Formula & Symmetry & Case & Functional & Remark & VBM depth below vacuum [eV] \\
\hline
orthorhombic ZrSSe & Pmn2$_{1}$, No. 31 & freestanding sheet, thickness of 5 layers & HSE06+D3 & doubtful: the cell may not be fully relaxed & 6.39 \\
Y$_{2}$PtAs$_{2}$ & - & (11$\bar{2}$0)-oriented slab, slab thickness of about 8 Å, indexed in the ordered cell, Pt atoms nearest the surface replaced with Ni & r²SCAN & - & 3.65 \\
PbBiO2Cl & Cmcm & (110) surface, 15.3 Å film & HSE & - & 5.97 \\
AgHgSI & P212121 & (010) surface, 3.8 Å film & DFT-LDA & - & 6.00 \\
(100)-oriented monoclinic AgMnO$_{2}$ surface & C2/m, No. 12 & d$_{slab}$ = 10.7 Å & r²SCAN & not the ground state & 4.95 \\
hexagonal ordered In$_{0.5}$Ga$_{0.5}$S & P6$_{3}$mc, No. 186 & freestanding sheet, 1-layer-thick film & HSE06@PBE & doubtful & 7.02 \\
(010)-oriented monoclinic InAl$_{3}$AsSb$_{3}$ surface & Cm, No. 8 & d$_{slab}$ = 4.3 Å & GGA-PBEsol & - & 5.19 \\
(100)-oriented monoclinic ordered Sn$_{0.4}$Ge$_{0.2}$Si$_{0.4}$ surface & C2/m, No. 12 & d$_{slab}$ = 10.4 Å, hydrogen termination & DFT-LDA & - & 4.07 \\
(101)-oriented tetragonal La$_{2}$Zr$_{2}$O$_{5}$Te$_{2}$ surface & I4/mmm, No. 139 & d$_{slab}$ = 12.2 Å & N12 & - & 3.13 \\
(010)-oriented orthorhombic SrSn$_{2}$Te$_{3}$ surface & Immm, No. 71 & d$_{slab}$ = 9.6 Å & BEEF-vdW & - & 4.42 \\
(010)-oriented monoclinic ordered ZnSe$_{0.5}$Te$_{0.5}$ surface & Cm, No. 8 & d$_{slab}$ = 8.3 Å & r2SCAN+D4 & - & 5.71 \\
(010)-oriented orthorhombic Cd$_{3}$S$_{2}$Se surface & Fdd2, No. 43 & d$_{slab}$ = 12.5 Å & GGA-PBEsol & - & 5.89 \\